Simulation summary

Within PBEsol, TiTaW2 (P-3m1) (+2% uniaxial strain along [11-20]) is found to have a mean transverse strain of -0.674 %.
Experiment gives BaSe (NaCl structure, Fm-3m) at ambient pressure a smallest direct gap of 3.66 eV (2 K, at X). Within GW (G0W0 from PBE), rock-salt BaSe (No. 225) (under 1.5 GPa) is found to have a calculated smallest direct gap of 3.116 eV.